When triclinic Pd$_3$Se$_4$ (palladium selenide) (P$\bar{1}$, #2) is calculated with GGA-PBEsol, the a-axis lattice constant is 3.842 Å, the b lattice parameter is 6.343 Å and the c-axis length is 6.498 Å.
We ran GGA-PBEsol on monoclinic Zn$_2$CaCs$_2$Se$_2$S$_2$ (C2/m, #12) and found that its modulus of rigidity (Hill average) is 18.23 GPa, its Young's modulus E in the Hill approximation is 45.00 GPa, its maximum zone-centre phonon frequency ω$_{max}$ of the modelled cell is 261.4 1/cm, its mixing enthalpy with respect to C2/m Cs$_2$CaZn$_2$S$_4$ and C2/m Cs$_2$CaZn$_2$Se$_4$ is 12.14 meV per atom, its Poisson's ratio ν$_H$ in the Hill approximation is 0.234 and its longitudinal wave speed c$_L$ in a polycrystal is 3.419 km s⁻¹.
We ran r²SCAN on the (001) surface of tetragonal Ru-Pt compound RuPt$_2$ (I4/mmm, #139) (17.5 Å thick film) and found that its WF is 5.48 eV.
We ran HSE on the (001) surface of triclinic CuCd$_2$P$_2$O$_8$ (P$\bar{1}$, #2) (19.5 Å thick film) and found that its magnetic moment is 0.08 μB/atom.
We ran HSE on a hydrogen-for-oxygen substitution (H$_{\mathrm{O}}$) (2-fold site) in monoclinic zinc molybdenum oxide (P2/c, #13) (site fraction 1/16) and found that its mean dopant–nearest-neighbour distance is 1.682 Å and its relative change in mean atomic volume is 11.97 %.
When a potassium-for-calcium substitution (K$_{\mathrm{Ca}}$) (6-fold site) in rhombohedral Ca$_4$PdO$_6$ (calcium palladium oxide) (R$\bar{3}$c, #167) (site fraction 1/16) is calculated with r²SCAN, the calculated largest energy gap near the Fermi level is 2.181 eV and the calculated energy gap between occupied and unoccupied states is 0.000 eV.
When LaIrSn3 (I4mm) is calculated with HSE12s, the calculated bandgap energy is 0.00 eV.
When a neutral Zn-on-Al antisite in Mg3ZnAl3Ge2 (P31m) (27-atom cell, from the pure elements) is calculated with r²SCAN, the formation energy is -0.12 eV.
When Mg substituting for Sn (next to 10 Nb and 2 Ta) in Ta2Nb10Sn3As (Pmmm) (1 in 6) is calculated with PET-MAD-S 1.6 (machine-learned potential), the substitutional energy is 1.81 eV.
We ran r²SCAN on triclinic Ga$_3$AlP$_4$S$_{12}$Se$_4$ (P1, #1) and found that its average electron effective mass is 0.91 m0.
We ran HSE12s on the (110) surface of Ti3IrO (Cmcm) (11.4 Å film) (remark: doubtful: it includes the strain energy of another functional's geometry) and found that its surface energy σ is 2.34 J/m2.
When monoclinic Pd$_{12}$SnBiAs$_2$ (palladium tin bismuth arsenide) (P2/m, #10) is calculated with BLYP, the DOS within ~0.4 eV of E$_F$ is 0.564 states/eV per atom.